{"formula": "3C-carborundum", "sg": "F-43m, cubic", "case": "arsenic on the carbon site, defects of charge +1 at 1 × 10²⁰ cm⁻³, no scattering by free electrons or holes", "xc": "PBEsol (partly with r²SCAN force constants) + T-matrix and Boltzmann transport", "remark": "the same calculation in r2SCAN missed its lab check on dopants that give free carriers; may not be converged in the phonon mesh", "lattice thermal conductivity at 300 K (with only the defect's mass change) [W/(m K)]": 218}